Simulation summary

r2SCAN meta-GGA gives TiCu3Si2 (P4/nmm) a crystal density of 6.35 g/cm^3, a decomposition energy (negative if stable) of 45 meV atom⁻¹, a cohesive energy of 4.56 eV per atom and a N(E_F) of 0.36 per eV per atom. the bands' velocities (r2SCAN, with PBEsol's spin-orbit correction) gives Bi4Hf3CsSb (P6/mmm, hexagonal) (spin-orbit: if heavy) a Drude plasma frequency from r2SCAN, SOC-corrected where applicable of 3.35 eV.